r2SCAN-L run on Rb2KTcO4 (I-4) finished: formation energy from the elements = -1.71 eV atom⁻¹